r2SCAN+U predicts that MnO4Sb (space group Pbcn, #60) has a hole effective mass along the c axis of 1.4 mₑ, a hole mass along the b-axis of 6.0 mₑ and a hole effective mass along a of 6.9 mₑ.

r2SCAN+rVV10 predicts that Cs2MnS4Sn (space group Fddd, #70) has a hole mass along the b-axis of 4.1 mₑ, a hole effective mass along a of 11 mₑ and a hole effective mass along the c axis of 16 mₑ.

r2SCAN meta-GGA gives FeAsTe (space group P21/c) a hole mass along the b-axis of 2.0 mₑ, a hole eff. mass (7° from a) of 2.2 mₑ and a mh at 7° to the (001) plane normal of 4.5 mₑ.

r2SCAN+U gives InMnO6Pa (space group P312, #149) an effective mass of holes in the a–b plane of 3.4 mₑ and a hole effective mass along the c axis of 1.7 mₑ.

r2SCAN meta-GGA predicts that BaFO6PU (space group P21/c, #14) has a hole effective mass along a of 3.8 mₑ, a hole mass along the b-axis of 16 mₑ and a mh* (⊥ ab plane) of 32 mₑ.

r2SCAN+rVV10 gives ilmenite-type O3SnTi an effective mass of holes in the a–b plane of 0.39 mₑ and a hole effective mass along the c axis of 0.66 mₑ.

r2SCAN meta-GGA predicts that KO13Ta5 (space group Pbcm, #57) has a hole effective mass along a of 1.5 mₑ and a hole mass along the b-axis of 5.3 mₑ.

r2SCAN meta-GGA gives benitoite-type BaO9Si3Zr an effective mass of holes in the a–b plane of 9.6 mₑ and a hole effective mass along the c axis of 1.3 mₑ.

r2SCAN meta-GGA predicts that double perovskite La2MgO6Sn has a hole mass along the b-axis of 1.5 mₑ, a mh* (27° from a*) of 1.8 mₑ and a hole effective mass mh* at 8° to the [10−1] axis of 2.7 mₑ.

r2SCAN meta-GGA gives BaNbO(IO3)5 (space group Cc) a hole effective mass along a of 3.2 mₑ, a hole mass along the b-axis of 8.8 mₑ and a mh* (⊥ ab plane) of 23 mₑ.

r2SCAN meta-GGA predicts that Ce4Y2O11 (space group P-4m2) has an effective mass of holes in the a–b plane of 3.6 mₑ and a hole effective mass along the c axis of 1.5 mₑ.

r2SCAN+U+rVV10 gives AgBr4KMn (space group P21/m, #11) a hole mass along the b-axis of 0.65 mₑ.

r2SCAN+U predicts that apatite-type Ba5FMn3O12 has an effective mass of holes in the a–b plane of 16 mₑ and a hole effective mass along the c axis of 3.8 mₑ.

r2SCAN+rVV10 predicts that AgCl6NaSr2 (space group R3, #146) has an effective mass of holes in the a–b plane of 26 mₑ and a hole effective mass along the c axis of 6.2 mₑ.

r2SCAN meta-GGA predicts that CdF6LiSb (space group P312, #149) has an effective mass of holes in the a–b plane of 1.5 mₑ and a hole effective mass along the c axis of 1.2 mₑ.

r2SCAN+rVV10 predicts that Cl3Cs6F2H (space group C2/m, #12) has a hole effective mass mh* at 2° to the [10−1] axis of 6.5 mₑ and a hole effective mass mh* at 3° to the [101] axis of 40 mₑ.

r2SCAN+rVV10 predicts that C8H16N4S2 (space group P-1, #2) has a hole effective mass mh* at 18° to the [1−1−1] axis of 1.4 mₑ, a mh* (23° from a*) of 18 mₑ and a hole effective mass mh* at 9° to the [11−1] axis of 30 mₑ.

r2SCAN meta-GGA gives InNaO7P2 (space group P21/c, #14) a hole effective mass along the c axis of 1.6 mₑ, a hole mass along the b-axis of 4.2 mₑ and a mh* normal to the bc plane of 39 mₑ.

r2SCAN+rVV10 predicts that C5H6O7U (space group P21, #4) has a hole mass along the b-axis of 10 mₑ, a hole effective mass mh* at 16° to the [101] axis of 14 mₑ and a hole effective mass along [10−1] of 32 mₑ.

r2SCAN+rVV10 gives C10H4Br2N4S4 (space group P21/c) a hole mass along the b-axis of 0.79 mₑ, a mh* (11° from a*) of 1.1 mₑ and a m* of holes at 11° from the c-axis of 48 mₑ.

r2SCAN+U gives Fe2O12PbSe4 (space group P1, #1) a mh at 20° to the (001) plane normal of 1.7 mₑ, a hole effective mass mh* at 23° to the [1−10] axis of 3.5 mₑ and a hole effective mass mh* at 6° to the [110] axis of 8.3 mₑ.

r2SCAN+rVV10 predicts that C4H5O2N3 (space group P21) has a hole effective mass along a of 1.6 mₑ and a hole mass along the b-axis of 11 mₑ.

r2SCAN+rVV10 predicts that O8Tc2Zn (space group P-3m1, #164) has an effective mass of holes in the a–b plane of 3.1 mₑ and a hole effective mass along the c axis of 3.5 mₑ.

r2SCAN meta-GGA gives Ag2USb2S6 (space group C2/m) a hole effective mass along a of 0.73 mₑ, a mh* (⊥ ab plane) of 3.9 mₑ and a hole mass along the b-axis of 7.3 mₑ.

r2SCAN meta-GGA predicts that K2Er4Cu4S9 (space group C2/m) has a hole mass along the b-axis of 0.48 mₑ, a hole effective mass mh* at 10° to the [10−1] axis of 2.0 mₑ and a hole effective mass mh* at 19° to the [101] axis of 2.8 mₑ.

r2SCAN+U gives CoNi2O8P2 (space group P21, #4) a hole effective mass along a of 9.7 mₑ and a hole mass along the b-axis of 14 mₑ.

r2SCAN+rVV10 predicts that BiCl6K2Rb (space group R3, #146) has an effective mass of holes in the a–b plane of 17 mₑ and a hole effective mass along the c axis of 15 mₑ.

r2SCAN+U predicts that F5MgMn (space group P-1, #2) has a hole effective mass mh* at 16° to the [011] axis of 4.4 mₑ, a hole effective mass mh* at 9° to the [01−1] axis of 13 mₑ and a mh* (9° from a*) of 28 mₑ.

r2SCAN+U gives CoNaO4P (space group P21/c, #14) a hole eff. mass (2° from a) of 9.0 mₑ.

r2SCAN+rVV10 gives C16H17N3O3 (space group P-1) a hole eff. mass (4° from a) of 6.8 mₑ and an effective mass of holes at 3° to the b-axis of 23 mₑ.

r2SCAN+rVV10 predicts that K2PmPuTe4 (space group P2/m, #10) has a hole mass along the b-axis of 0.31 mₑ, a hole effective mass along a of 0.74 mₑ and a mh* (⊥ ab plane) of 3.2 mₑ.

r2SCAN+rVV10 gives Cl8Cs2Ge3 (space group C2/m, #12) a hole mass along the b-axis of 2.1 mₑ and a mh at 30° to the (001) plane normal of 15 mₑ.